First-principles data

With LDA, we obtain for anti-K2NiF4-type Sr₄P₂O (biaxially strained by +4.5% in the (001) plane) a calculated Eg^dir of 0.960 eV.

With LDA (VWN), we obtain for ZnGeO2 in C2/m a calculated Eg^dir of 1.343 eV.

With rev-vdW-DF2, we obtain for WMoS₄ in P6̄m2 a crystal density of 6.296 g/cc, an average nearest-neighbor distance of 2.413 angstrom, a unit-cell parameter a of 3.170 angstrom, a unit-cell edge length c of 12.37 angstrom and a mean S-site bond distance (CN = 3) of 2.413 angstrom.

Calculations on WVAs₂Cl₂ in P6̄m2 (at 2 GPa) with vdW-DF-cx yield a DOS within ~0.2 eV of EF of 0.605 states/eV per atom.

Calculations on MnFe₂Sn in P4/mmm with LDA (remark: doubtful: it includes the strain energy of another functional's geometry) yield a ΔHf of 0.18 eV atom⁻¹.

Calculations on YSc2Al3N6 in C2/m (-2% biaxial strain in the (001) plane) with PBEsol yield a V/N of 10.1 Å³/atom.

With SevenNet-0 (machine-learned potential), we obtain for ZnTaO₃ in Pm3̄m a vL (polycrystal) of 5.930 km/s, a shear sound speed (polycrystalline) of 2.727 km/s and a θD from the mean sound velocity of 391.3 K.

With PBE0, we obtain for potassium hexabromoselenate (K₂SeBr₆) in Fm3̄m ([110] axis strained uniaxially by -1%) a calculated Eg^dir of 3.414 eV.

With r²SCAN+rVV10, we obtain for Pb₂Al in I4/mmm a calculated E_gap of 0.00 eV.

Calculations on Y2ScInN4 in P2/m with LDA yield a V/N of 12.8 Å³/atom.

Calculations on Y₃InN₄ in C2/m with HSE06 yield a calculated E_gap of 2.09 eV.

With HSEsol, we obtain for a 2D sheet of HfSnSSe₃ (remark: doubtful: the step to a band edge, which was taken from another method's bands, may not hold here) a VBM depth below vacuum of 6.36 eV.

Calculations on LiNi₂P in P3̄c1 with PBE yield a net magnetization of 0.00 μB per atom.

With LDA, we obtain for InBN₂ in P3m1 an electron effective mass of 0.21 mₑ.

Calculations on Sn₃Si₄C₅Ge₂ in Cm with SCAN yield a DOS within ~0.4 eV of EF of 0.172 states/eV per atom.

Calculations on GaAl2P2As in Cm (+3% biaxial strain in the (001) plane, other dimensions held) with HSE06@PBE yield a calculated E_gap of 1.92 eV.

Calculations on defect chalcopyrite cadmium gallium telluride in I4̄ with PBE0@PBE yield a calculated Eg^dir of 2.621 eV.

Calculations on hexagonal cesium magnesium trichloride in P6₃/mmc with PBE yield a lowest Γ-point phonon frequency excluding acoustic modes (imaginary reported as negative) of 29.31 1/cm.

With LDA, we obtain for Na₅LiSe₆ in P6̄2m a DOS within ~0.4 eV of EF of 0.314 states/eV per atom.

Calculations on Ti₅C₂N₃ in C2/m with PBEsol yield a ΔHf of -1.54 eV atom⁻¹.

Calculations on SnWO5 in Amm2 (-2% biaxial strain in the (010) plane) with PBEsol yield a unit-cell parameter a of 3.732 angstrom, a b of 3.841 angstrom, a unit-cell edge length c of 13.28 angstrom, a crystal density of 6.673 g/cc, an average nearest-neighbor distance of 1.881 angstrom and a shortest O–neighbor distance in the first coordination shell of 1.761 angstrom.

With GFN1-xTB (tight binding), we obtain for GeSi7 in P-43m a calculated Eg^dir of 0.233 eV.

With PBE0@PBE, we obtain for HfMoO₅ in Pm ([100] axis strained uniaxially by +3%) a calculated Eg^dir of 3.743 eV.

Calculations on Na₃NbSe₄ in I4̄3m with PBE yield a V/N of 26.5 Å³/atom.

With PBEsol, we obtain for Nb₂CoCuSn₂ in P3m1 ([11̄00] axis strained uniaxially by +3%) a unit-cell parameter a of 4.436 angstrom, a unit-cell edge length c of 5.902 angstrom, a crystal density of 9.188 g/cc, an average nearest-neighbor distance of 2.613 angstrom, a shortest Cu–neighbor distance in the first coordination shell of 2.533 angstrom and a d_max from Cu to its first coordination shell of 2.900 angstrom.

With HSE06@PBE, we obtain for HfWO5 in Pmn21 (+1% biaxial strain in the (010) plane) a calculated Eg^dir of 2.498 eV.

With PBEsol, we obtain for HfZr₄N₅ in I4/m ([001] axis strained uniaxially by -1%) a calculated E_gap of 0.00 eV.

Calculations on SnSi₃CGe₃ in Cm (biaxially strained by -1.5% in the (001) plane) with B3PW91 yield a calculated E_gap of 0.95 eV.

With TPSS, we obtain for a 2D sheet of HfSnSe₂S₂ (uniaxially strained in-plane by -1.6%, normal to a shortest lattice vector) (remark: doubtful) an electron work function of 6.08 eV.

Calculations on GaAl₃As₄ in Cm with GFN1-xTB (tight binding) yield a V/N of 22.2 Å³/atom.

Calculations on CoFeN2 in P-4m2 with r2SCAN yield a calculated E_gap of 0.00 eV.

Calculations on MnGeO4 in Cmmm with RPBE (remark: not the ground state) yield a calculated E_gap of 0.15 eV.